First-principles data

CoAgAl intermetallic (I4mm, No. 107) was studied in DFT (PBE), where its N(E) within ~0.2 eV of EF equals 0.470 states/eV per atom and its mean carrier speed at the Fermi energy equals 4.347 10⁵ m/s.
A freestanding sheet of Sn₂S₃Te (lattice fixed to that of W₂S₃Te) was studied in DFT (r2SCAN) (remark: doubtful: the cells may differ in a second way, such as a distortion that only some of them made, so their differences needn't come from the stated change), where its N(E) within ~0.2 eV of EF equals 0.308 states/eV per atom.
Within DFT-LDA, HfN (hafnium nitride) (P6₃/mmc, No. 194) is found to have a N(E) within ~0.2 eV of EF of 0.255 states/eV per atom, a G_VRH of 179.5 GPa, an E_VRH of 448.5 GPa, an elastic tensor component C11 of 574.7 GPa, an elastic tensor component C12 of 161.7 GPa and an elastic tensor component C13 of 151.3 GPa. As measured, HfN (Fm-3m) has a Young's modulus of 420 GPa (ceramic, 298 K, stoichiometric, porosity unknown). As measured, HfN (rock salt, Fm-3m) has a shear modulus of 174 GPa.
HfTa₂C₂Si (P3̄m1, No. 164) was studied in RPBE+SOC, where its N(E) within ~0.2 eV of EF equals 0.566 states/eV per atom.
Within optB88-vdW, 1T-PtSe₂ (P3̄m1, No. 164) (remark: doubtful: it relaxed to a cell whose proportions differ from the given one's by over 8%) is found to have a N(E) within ~0.2 eV of EF of 0.180 states/eV per atom.
Within DFT (PBEsol), Pt₂LaZn intermetallic (P4/mmm, No. 123) is found to have a N(E) within ~0.2 eV of EF of 0.419 states/eV per atom and a mean carrier speed at the Fermi energy of 6.192 10⁵ m/s.
Within optB88-vdW, CuCd intermetallic (Pm3̄m, No. 221) (ε_biax = +1.5% in the (001) plane, all other strains zero) is found to have a N(E) within ~0.2 eV of EF of 0.270 states/eV per atom, a mean carrier speed at the Fermi energy of 14.14 10⁵ m/s, a strain-induced change in total energy of 4.177 meV atom⁻¹ and an average in-plane normal stress (+ tensile, − compressive) of 2.604 GPa.
CsScBr2Cl (P4/mmm) (+2.25% biaxial strain in the (110) plane, other dimensions held) was studied in RPBE, where its N(E) within ~0.2 eV of EF equals 0.861 states/eV per atom, its strain-induced change in total energy equals 6.810 meV atom⁻¹ and its average in-plane normal stress (+ tensile, − compressive) equals 1.066 GPa.
Within DFT (PBE), Li2PtPdZn4 (R-3m) (-3% uniaxial strain along [11-20]) is found to have a N(E) within ~0.2 eV of EF of 0.298 states/eV per atom.
Within RPBE, Cu₆GaBi intermetallic (P6̄m2, No. 187) (ε_biax = +1% in the (0001) plane, all other strains zero) is found to have a N(E) within ~0.2 eV of EF of 0.311 states/eV per atom.
Within DFT (PBEsol), Bi₂CrIrO₆ (bismuth chromium iridium oxide) (P4mm, No. 99) (remark: doubtful) is found to have a N(E) within ~0.2 eV of EF of 0.155 states/eV per atom and a spin polarisation near the Fermi level of 68.20 %.
Within DFT (PBEsol), V₂Te₃ (vanadium telluride) (R3̄, No. 148) (ε_biax = -2% in the (0001) plane) is found to have a N(E) within ~0.2 eV of EF of 1.115 states/eV per atom, a spin polarisation near the Fermi level of 73.37 % and a max. atomic spin moment ms of 1.940 μB.